First-principles data

PBEsol predicts that the band of the antisymmetric C-H stretch of CH3 bonded to Si (6 modes per cell) at the reacting site before the step O-SiMe3* + Sn(NMe2)4 → O-Sn(NMe2)3* + SiMe3(NMe2) (earlier: SiMe3(NMe2) binds at O-H and loses NMe2 as HNMe2) on hydroxylated α-cristobalite SiO₂(101) (single silanols, 4.9 OH/nm²) (1.6 nm² surface cell) (remark: not checked against measurements; rough, from few k-points) has an infrared intensity (per cell, summed over both in-plane directions) of 15 km/mol. r2SCAN+rVV10 gives the band of the umbrella of CH3 bonded to three Mo (mixed with the antisymmetric deformation of CH3 bonded to three Mo; one mode per cell) at the reacting site after the step InMe3 → InMe2* + Me* on adsorbate-free Mo(110) (1.1 nm² surface cell) (remark: not checked against measurements; the product may have lower forms) an infrared intensity (per cell, field normal to the surface) of 9.6 km/mol. PBEsol predicts that the band of the bend of NH bonded to Hf and Si (one mode per cell) at the reacting site after the step N-H* + HfCl4 → N-HfCl3* + HCl on β-Si3N4(10-10) with 4.5 NH2 and 4.5 NH per nm² (1.3 nm² cell) (remark: not checked against measurements; the product may have lower forms) has an infrared intensity (per cell, field normal to the surface) of 68 km/mol. PBEsol predicts that the band of the O-H stretch of OH bonded to two Zn (one mode per cell) at the reacting site before the step O-H* + AlMe3 → O-AlMe2* + CH4 on amorphous InGaZnO₄ surface carrying 6.9 × 10¹⁴ OH/cm² (1.2 nm² surface cell) (remark: not checked against measurements; one small patch, and a learned potential made the glass; rough, from few k-points) has an infrared intensity (per cell, summed over both in-plane directions) of 88 km/mol.